DFT results

compound; symmetry; method; auxiliary-field quantum Monte Carlo correction to the cohesive energy [eV atom⁻¹]
α-quartz SiO2; P3221; AFQMC on cohesion (against r2SCAN+rVV10); -0.09
BaSn2Br6; P-31m; AFQMC on cohesion (against r2SCAN); 0.12
hexagonal YAlCO; No. 186; AFQMC on cohesion (against r2SCAN); 0.05
orthorhombic Li2MgBr4; No. 65; AFQMC on cohesion (against r2SCAN+rVV10); -0.01